compound; space group; theory; surface energy per unit area [J m-2]
Ba7Ca(O2)8(010); Cm; r²SCAN; 1.00
Ba7Sr8PrO16(10-11); R-3m; r²SCAN; 0.64
W2Al3Ge(010); P1; r²SCAN; 1.92
Hf5Zr5Ga6(102); Amm2; r²SCAN; 2.00